Simulation summary

In₂Ga₂Te₃S (R3m, No. 160); PBE+D3(BJ) (remark: doubtful: the cell and its end members may not have kept one structure); energy of mixing from InGaS2 and InGaTe2 in the R3m structure 58.73 meV/atom